DFT results

Y2Cu3Zn (space group Fmmm)
functional: r2SCAN meta-GGA
Y 4d orbital occupancy per atom: 2.3
EF-referenced center of mass of the occupied Y 4d partial DOS: -2.23 eV
Cu 3d orbital occupancy per atom: 9.7
EF-referenced center of mass of the occupied Cu 3d partial DOS: -3.22 eV
Zn 3d orbital occupancy per atom: 9.9
EF-referenced center of mass of the occupied Zn 3d partial DOS: -7.48 eV